DFT results

Compound  Space group  System  Method  Result
ordered Ba<sub>0.5</sub>Ca<sub>0.5</sub>F<sub>2</sub>  R-3m, #166  (11-20) slab, film 4.1 angstroms in thickness  PBEsol  average distance from each atom to its closest neighbor 2.300 Å; film thickness measured between the outermost atomic centers 2.315 Å; smallest interatomic separation 2.247 Å
V2CB  -  (110) film, about 8 Å thick ({100} on the underlying cubic axes), with Ti for the outermost V  PBE  average distance from each atom to its closest neighbor 2.094 Å; thickness between the outermost atoms 6.627 Å; first-neighbor distance from a substitutional site to the film's host atoms 2.084 Å
Fe<sub>3</sub>PtPd<sub>2</sub>  P4/mmm, #123  (110) slab, film 7.7 angstroms in thickness  PBE  average distance from each atom to its closest neighbor 2.605 Å; film thickness measured between the outermost atomic centers 5.815 Å; smallest interatomic separation 2.565 Å
rock-salt KCl  Fm-3m  (001) surface, 9.3 Å film  PBEsol  average distance from each atom to its closest neighbor 3.100 Å; film thickness measured between the outermost atomic centers 6.246 Å; smallest interatomic separation 3.088 Å
ordered NiGe<sub>0.5</sub>Si<sub>0.5</sub>  P2<sub>1</sub>, #4  (100) slab, film 9.2 angstroms in thickness  PBEsol  average distance from each atom to its closest neighbor 2.331 Å; film thickness measured between the outermost atomic centers 8.059 Å; smallest interatomic separation 2.246 Å
TiIrSi<sub>2</sub>  Pmc2<sub>1</sub>, #26  (010) slab, film 4.6 angstroms in thickness  r2SCAN  average distance from each atom to its closest neighbor 2.422 Å; film thickness measured between the outermost atomic centers 3.832 Å; smallest interatomic separation 2.337 Å
FeOCl-type TiNBr  -  nanosheet, 1 ML  PBE+D3(BJ)  average distance from each atom to its closest neighbor 2.202 Å; thickness between the outermost atoms 5.493 Å; lattice parameter a 3.350 Å; unit-cell parameter b 3.922 Å
Ru<sub>2</sub>Ni  P-3m1, #164  (11-20) slab, film 3.9 angstroms in thickness  PBEsol  average distance from each atom to its closest neighbor 2.419 Å; film thickness measured between the outermost atomic centers 2.405 Å; smallest interatomic separation 2.296 Å
RuFe<sub>2</sub>Ni  P4/mmm, #123  (110) slab, film 6.3 angstroms in thickness  PBE  average distance from each atom to its closest neighbor 2.473 Å; film thickness measured between the outermost atomic centers 4.333 Å; smallest interatomic separation 2.401 Å
SrAg<sub>2</sub>AlSb  I4mm, #107  (100) slab, film 8.9 angstroms in thickness  LDA  average distance from each atom to its closest neighbor 2.687 Å; film thickness measured between the outermost atomic centers 7.061 Å; smallest interatomic separation 2.497 Å
VSnS<sub>2</sub>Se<sub>2</sub>  Pm, #6  nanosheet, thickness of 2 layers  PBE+D3(BJ)  average distance from each atom to its closest neighbor 2.451 Å; thickness between the outermost atoms 8.750 Å; mean interlayer distance 5.767 Å
Ga3Al2NP4  R3m  (11-20) surface, 3.7 Å film  PBEsol  average distance from each atom to its closest neighbor 2.152 Å; film thickness measured between the outermost atomic centers 2.568 Å; smallest interatomic separation 1.811 Å